Calculated properties

| Formula | Symmetry | System | Theory | Remark | Result |
|---|---|---|---|---|---|
| cubic Mo3Al2C | P4132, #213 | - | r2SCAN | - | N(E) within ~0.4 eV of E_F 0.628 states/eV per atom |
| tetragonal ordered Hf0.5Zr0.5TaGe | I4mm, #107 | neutral Zr vacancy (V_Zr), calculated in a cell of 30 atoms | HSE06 | - | N(E) within ~0.4 eV of E_F 0.443 states/eV per atom |
| SrCu3Si2 | P63/mmc | Al substituting for Si, 1 in 12 | r2SCAN | - | N(E) within ~0.4 eV of E_F 0.349 states/eV per atom |
| monoclinic Cu3InO6 | C2/m, #12 | - | HISS | - | N(E) within ~0.4 eV of E_F 0.000 states/eV per atom; largest on-site spin moment 1.151 μB |
| AuZnGe | F-43m | Mg substituting for Zn, 1 in 8 | HISS | - | N(E) within ~0.4 eV of E_F 0.239 states/eV per atom |
| triclinic Pd4Au2Ag | P1, #1 | - | MS-B86bl | - | N(E) within ~0.4 eV of E_F 1.063 states/eV per atom |
| tetragonal FeCo3 | P4/nmm, #129 | - | r2SCAN+rVV10 | - | N(E) within ~0.4 eV of E_F 0.707 states/eV per atom; spin polarization near the Fermi level -64.44 %; largest on-site spin moment 2.994 μB |
| triclinic In2AlSb3 | P1, #1 | - | HSE12s | - | N(E) within ~0.4 eV of E_F 0.340 states/eV per atom |
| tetragonal Ba2Ag3GaSn4 | P-4m2, #115 | Cd replacing Ag (Cd_Ag) (4-fold site), 1/12 substitution | PBEsol | - | N(E) within ~0.4 eV of E_F 0.380 states/eV per atom |
| trigonal ZrMo3S7Te | P3m1, #156 | - | GFN1-xTB (tight binding) | doubtful: it relaxed to a cell whose proportions differ from the given one's by over 8% | N(E) within ~0.4 eV of E_F 0.100 states/eV per atom |
| Sc6As2PSb3 | C2/m | - | WC | - | N(E) within ~0.4 eV of E_F 0.238 states/eV per atom |
| monoclinic Y2ScZr3N6 | C2/m, #12 | neutral N interstitial (N_i), calculated in a cell of 36 atoms | PBEsol | - | N(E) within ~0.4 eV of E_F 0.242 states/eV per atom |
| Na3HgF6 | R3 | neutral Na vacancy (site 2 of 3), 30-atom cell | r2SCAN | doubtful: the average over energy may be far from the value at the Fermi level itself, and can even change the other way | N(E) within ~0.4 eV of E_F 0.572 states/eV per atom |
| trigonal Mg2B | P-3m1, #164 | Ga replacing B (Ga_B), 1/18 substitution | r2SCAN+SOC | - | N(E) within ~0.4 eV of E_F 0.291 states/eV per atom |
| tetragonal TiAl3 | I4/mmm, #139 | - | HSE06 | - | N(E) within ~0.4 eV of E_F 0.288 states/eV per atom |
| rhombohedral MoAl5 | R-3c, #167 | W replacing Mo (W_Mo), 1/8 substitution | PBEsol | - | N(E) within ~0.4 eV of E_F 0.259 states/eV per atom |
| rhombohedral Hf4C3S | R-3m, #166 | - | HSE06 | - | N(E) within ~0.4 eV of E_F 0.271 states/eV per atom |
| monoclinic Sc2Pd2Ge | C2/c, #15 | - | r2SCAN | - | N(E) within ~0.4 eV of E_F 0.499 states/eV per atom |
| monoclinic LaCu6In6 | C2/m, #12 | Pb replacing In (Pb_In) (site 2 of 3), 1/12 substitution | HSE12 | - | N(E) within ~0.4 eV of E_F 0.222 states/eV per atom |
| trigonal PdTe2 | P-3m1, #164 | Ir replacing Pd (Ir_Pd), doped with 25% iridium | optPBE-vdW | - | N(E) within ~0.4 eV of E_F 0.469 states/eV per atom |
| ScAg3Zn2 | P63/mmc | - | optB88-vdW | - | N(E) within ~0.4 eV of E_F 0.524 states/eV per atom |
| La2BiO2 | I4/mmm | Ca substituting for La, 1 in 10 | LDA | - | N(E) within ~0.4 eV of E_F 0.168 states/eV per atom |
| Sr3Rh8B6 | Fmmm | neutral Rh vacancy (site 1 of 3), 34-atom cell | r2SCAN+SOC | - | N(E) within ~0.4 eV of E_F 0.280 states/eV per atom |
| tetragonal Sc5Te4 | I4/m, #87 | neutral Te-on-Sc antisite (Te_Sc) (12-fold site), calculated in a cell of 27 atoms | PBEsol | - | N(E) within ~0.4 eV of E_F 0.945 states/eV per atom |